{"formula": "α-cristobalite SiO2(101) with a single-silanol surface concentration of 4.9 × 10¹⁴ cm⁻²", "case": "reaction O-Ge(OEt)3* + H2O → O-Ge(OH)(OEt)2* + EtOH (co-reactant's ligand exchange; following O-H* + Ge(OEt)4 → O-Ge(OEt)3* + EtOH; the grafted Ge is bonded to one O of the surface), cell area 1.63 nm²", "xc": "r2SCAN+rVV10", "remark": "this method missed its lab check on barriers; a higher saddle may lie on the way", "Ea (from the adsorbed state) [eV]": 0.82, "energy of the transition state with respect to the infinitely separated reactants [eV]": 0.04, "reverse barrier from the adsorbed products [eV]": 0.58, "overall activation energy (maximum energy increase from any state to any later state, including desorption) [eV]": 1.13}